Computed values

compound & system & theory & remark & result \\
\hline
interstitial B at the metastable form of the coincidence interface of RuAl(110) with O-terminated α-quartz SiO2(0001) & one solute atom per 1.26 nm², with SiO$_{2}$ strained 1.1% and -1% to fit a 10:6 surface-cell match at 0° rotation & RPBE & not checked against measurements; an idealized interface, with no sites tried inside the SiO2; the partner has distorted; the clean interface may be only metastable; it's nearly two separate defects in one place; may depend strongly on the coverage; the host has moments that may be an artifact; the interface was relaxed in a higher electronic state & E$_{seg}$,min (bulk interstitial reference in RuAl, negative = bound) -1.97 eV \\
F in the asymmetric 52.2° Σ75 GB with boundary planes (3 $\bar{4}$ 0) and (2 $\bar{1}$1 10) in CsCl-structure RuAl & most stable arrangement found, 3.0 solute atoms per nm² & RPBE & not checked against measurements; the solute changed the boundary's structure; counted from an added atom in the bulk, though it's lower there on a host's site & segregation energy from an interstitial site in bulk RuAl (negative if bound) (mean per solute atom) -3.72 eV \\